Simulation summary

[PBEsol+DMFT] MnKCO3F (space group P-6c2) (remark: not the ground state): max. long-lived d moment (PM state) = 4.881 μ_B, largest instantaneous d-shell magnetic moment = 4.893 μ_B
[PBEsol+DMFT] GaCo2Sc3 (space group P4/mmm), Mn substitutional on Co, on 1 of 8 sublattice sites: max. long-lived d moment (PM state) = 0.740 μ_B, largest instantaneous d-shell magnetic moment = 1.942 μ_B
[PBEsol+DMFT] YCo4Ni8 (space group C2/m), neutral Ni vacancy (10-fold site), 26-atom cell: max. long-lived d moment (PM state) = 0.922 μ_B, largest instantaneous d-shell magnetic moment = 1.620 μ_B
[PBEsol+DMFT] NbZr3C2N2 (space group P-6m2): max. long-lived d moment (PM state) = 0.000 μ_B, largest instantaneous d-shell magnetic moment = 1.654 μ_B
[PBEsol+DMFT] ordered Zr0.75Ti0.25N (space group I4/mmm): max. long-lived d moment (PM state) = 0.190 μ_B, largest instantaneous d-shell magnetic moment = 1.454 μ_B
[PBEsol+DMFT] AlRu4Hf3 (space group R-3m), W substitutional on Hf (14-fold site), on 1 of 12 sublattice sites: max. long-lived d moment (PM state) = 0.053 μ_B, largest instantaneous d-shell magnetic moment = 1.454 μ_B
[PBEsol+DMFT] Pd5VAs (space group P4/mmm), Zn substitutional on Pd (11-fold site), on 1 of 20 sublattice sites: max. long-lived d moment (PM state) = 2.569 μ_B, largest instantaneous d-shell magnetic moment = 2.909 μ_B
[PBEsol+DMFT] Cr3Ir (space group Pm-3n), Al substituting for Ir, 1 in 8: max. long-lived d moment (PM state) = 0.475 μ_B, largest instantaneous d-shell magnetic moment = 2.060 μ_B